* InGaZnO₄ (amorphous), In atom (bonded to 5 O; to 6 O without the defect; 2.46 Å from the defect) at an O vacancy (charge +2; the missing O was bonded to 2 In and 1 Ga; nearest metals Ga at 2.4 Å, In at 2.5 Å, In at 2.5 Å, Ga at 3.0 Å and Zn at 3.1 Å): r²SCAN (remark: not checked against measurements; a learned potential made the glass; without the cell's charged background, about 0.2 eV higher per unit of positive charge; with the core hole its sign may differ) initial-state ΔBE(In 1s) vs. the In mean in the defect-free film 0.35 eV, initial-state indium 1s core-electron binding energy minus that of the same atom without the defect 0.54 eV
* amorphous In-Zn oxide (In:Zn = 5:1), In atom (bonded to 5 O; 3.58 Å from the defect) at an O vacancy holding one H (charge +1; as H on metal; the missing O was bonded to 1 In and 2 Zn; nearest metals In at 1.8 Å, Zn at 2.1 Å, Zn at 2.7 Å, In at 3.6 Å and In at 3.6 Å): r²SCAN (remark: not checked against measurements; a learned potential made the glass; without the cell's charged background, about 0.2 eV higher per unit of positive charge; with the core hole its sign may differ) initial-state ΔBE(In 1s) vs. the In mean in the defect-free film 0.24 eV, initial-state indium 1s core-electron binding energy minus that of the same atom without the defect 0.21 eV
* amorphous In-Ga-Zn oxide (In:Ga:Zn = 2:1:1), In atom (bonded to 6 O; 3.24 Å from the defect) at interstitial H (charge +1; as a hydroxyl; nearest metals Zn at 2.5 Å, In at 2.5 Å, In at 2.6 Å, Ga at 2.7 Å and In at 3.1 Å): r²SCAN (remark: not checked against measurements; a learned potential made the glass; without the cell's charged background, about 0.2 eV higher per unit of positive charge; with the core hole its sign may differ) initial-state ΔBE(In 1s) vs. the In mean in the defect-free film -0.04 eV, initial-state indium 1s core-electron binding energy minus that of the same atom without the defect 0.14 eV
* amorphous InGaZnO_x (In/Ga/Zn molar ratio 5/1/6), In atom (bonded to 5 O; 3.77 Å from the defect) at an O vacancy (charge +2; the missing O was bonded to 3 In; nearest metals In at 2.3 Å, In at 2.5 Å, In at 3.0 Å, In at 3.2 Å and In at 3.3 Å): r²SCAN (remark: not checked against measurements; a learned potential made the glass; includes a lasting rearrangement of the glass; without the cell's charged background, about 0.2 eV higher per unit of positive charge; with the core hole its sign may differ) initial-state ΔBE(In 1s) vs. the In mean in the defect-free film 0.23 eV, initial-state indium 1s core-electron binding energy minus that of the same atom without the defect 0.18 eV
* amorphous InGaZnO_x (In/Ga/Zn molar ratio 4/1/1), In atom (bonded to 5 O; to 4 O without the defect; 3.89 Å from the defect) at an O vacancy holding two H (charge +2; as one H on metal and a hydroxyl; the missing O was bonded to 4 In; nearest metals In at 2.1 Å, In at 2.2 Å, In at 2.3 Å, In at 2.7 Å and In at 3.6 Å): r²SCAN (remark: not checked against measurements; a learned potential made the glass; includes a lasting rearrangement of the glass; without the cell's charged background, about 0.2 eV higher per unit of positive charge; with the core hole its sign may differ) initial-state ΔBE(In 1s) vs. the In mean in the defect-free film -0.20 eV, initial-state indium 1s core-electron binding energy minus that of the same atom without the defect -0.16 eV
* amorphous InGaZnO_x (In/Ga/Zn molar ratio 1/3/2), In atom (bonded to 5 O; 3.84 Å from the defect) at an O vacancy (charge +2; the missing O was bonded to 3 Ga; nearest metals Ga at 1.7 Å, Ga at 1.9 Å, Zn at 3.1 Å, Zn at 3.3 Å and Ga at 3.4 Å): r²SCAN (remark: not checked against measurements; a learned potential made the glass; includes a lasting rearrangement of the glass; without the cell's charged background, about 0.2 eV higher per unit of positive charge; with the core hole its sign may differ) initial-state ΔBE(In 1s) vs. the In mean in the defect-free film 0.41 eV, initial-state indium 1s core-electron binding energy minus that of the same atom without the defect 0.30 eV
* amorphous InGaO_x (In/Ga = 3/1), In atom (bonded to 5 O; to 6 O without the defect; 2.51 Å from the defect) at interstitial H (charge +1; as a hydroxyl; nearest metals Ga at 2.4 Å, In at 2.5 Å, Ga at 2.5 Å, In at 2.6 Å and In at 3.3 Å): r²SCAN (remark: not checked against measurements; a learned potential made the glass; without the cell's charged background, about 0.2 eV higher per unit of positive charge; with the core hole its sign may differ) initial-state ΔBE(In 1s) vs. the In mean in the defect-free film -0.25 eV, initial-state indium 1s core-electron binding energy minus that of the same atom without the defect 0.16 eV
* amorphous In-Ga-Zn oxide (In:Ga:Zn = 10:1:1), In atom (bonded to 5 O; 3.06 Å from the defect) at interstitial H (charge +1; as a hydroxyl; nearest metals Ga at 2.4 Å, In at 2.6 Å, In at 2.9 Å, In at 3.1 Å and In at 3.3 Å): r²SCAN (remark: not checked against measurements; a learned potential made the glass; includes a lasting rearrangement of the glass; without the cell's charged background, about 0.2 eV higher per unit of positive charge; with the core hole its sign may differ) initial-state ΔBE(In 1s) vs. the In mean in the defect-free film 0.02 eV, initial-state indium 1s core-electron binding energy minus that of the same atom without the defect -0.02 eV
* amorphous InZnO_x (In/Zn = 1/1), In atom (bonded to 5 O; to 6 O without the defect; 2.52 Å from the defect) at an O vacancy (charge +2; the missing O was bonded to 2 In and 2 Zn; nearest metals Zn at 2.1 Å, In at 2.3 Å, In at 2.5 Å, Zn at 3.0 Å and Zn at 3.1 Å): r²SCAN (remark: not checked against measurements; a learned potential made the glass; without the cell's charged background, about 0.2 eV higher per unit of positive charge; with the core hole its sign may differ) initial-state ΔBE(In 1s) vs. the In mean in the defect-free film 0.31 eV, initial-state indium 1s core-electron binding energy minus that of the same atom without the defect 0.18 eV
* amorphous InGaZnO_x (In/Ga/Zn molar ratio 3/1/2), In atom (bonded to 6 O; to 5 O without the defect; 3.85 Å from the defect) at an O vacancy holding one H (charge -1; as H on metal; the missing O was bonded to 2 In and 2 Zn; nearest metals In at 1.3 Å, In at 1.7 Å, In at 2.8 Å, Zn at 3.8 Å and Ga at 3.8 Å): r²SCAN (remark: not checked against measurements; a learned potential made the glass; metals trap two of the electrons, and in HSE06 such forms are almost never as stable as charge +1; without the cell's charged background, about 0.2 eV higher per unit of positive charge; with the core hole its sign may differ) initial-state ΔBE(In 1s) vs. the In mean in the defect-free film -0.11 eV, initial-state indium 1s core-electron binding energy minus that of the same atom without the defect 0.04 eV
* amorphous In2O3, In atom (neighbours O at 2.11, 2.13, 2.16 and 2.22 Å; H at 1.83 Å; nearest metal In at 3.19 Å; 1.83 Å from the defect) at interstitial H (charge -1; as H on metal; nearest metals In at 1.8 Å, In at 2.2 Å, In at 2.8 Å, In at 3.4 Å and In at 3.5 Å): r²SCAN (remark: not checked against measurements; a learned potential made the glass; usually not the lowest form at this charge; without the cell's charged background, about 0.2 eV higher per unit of positive charge; with the core hole its sign may differ) initial-state ΔBE(In 1s) vs. the In mean in the defect-free film 0.10 eV, initial-state indium 1s core-electron binding energy minus that of the same atom without the defect -0.06 eV
* amorphous InGaZnO_x (In/Ga/Zn molar ratio 4/2/3), In atom (bonded to 5 O and 1 H; to 5 O without the defect; 2.25 Å from the defect) at an O vacancy holding two H (charge +2; as one H on metal and a hydroxyl; the missing O was bonded to 3 In; nearest metals In at 2.1 Å, In at 2.5 Å, Zn at 2.8 Å, In at 2.9 Å and Zn at 3.4 Å): r²SCAN (remark: not checked against measurements; a learned potential made the glass; without the cell's charged background, about 0.2 eV higher per unit of positive charge; with the core hole its sign may differ) initial-state ΔBE(In 1s) vs. the In mean in the defect-free film 0.80 eV, initial-state indium 1s core-electron binding energy minus that of the same atom without the defect 0.40 eV
* amorphous InGaZnO_x (In/Ga/Zn molar ratio 3/1/1), In atom (bonded to 6 O; 3.39 Å from the defect) at an O vacancy (charge 0; the missing O was bonded to 1 In and 2 Ga; nearest metals Ga at 1.6 Å, In at 1.7 Å, Ga at 2.4 Å, Zn at 2.6 Å and In at 3.4 Å): r²SCAN (remark: not checked against measurements; a learned potential made the glass; with the core hole its sign may differ) initial-state ΔBE(In 1s) vs. the In mean in the defect-free film 0.11 eV, initial-state indium 1s core-electron binding energy minus that of the same atom without the defect 0.08 eV
* amorphous InZnO_x (In/Zn = 2/1), In atom (bonded to 6 O; 3.69 Å from the defect) at an O vacancy holding one H (charge -1; as H on metal; the missing O was bonded to 3 In; nearest metals In at 1.5 Å, In at 2.1 Å, In at 2.4 Å, Zn at 2.4 Å and In at 3.6 Å): r²SCAN (remark: not checked against measurements; a learned potential made the glass; it may ionize in a larger cell; metals trap two of the electrons, and in HSE06 such forms are almost never as stable as charge +1; includes a lasting rearrangement of the glass; without the cell's charged background, about 0.2 eV higher per unit of positive charge; with the core hole its sign may differ) initial-state ΔBE(In 1s) vs. the In mean in the defect-free film -0.11 eV, initial-state indium 1s core-electron binding energy minus that of the same atom without the defect -0.08 eV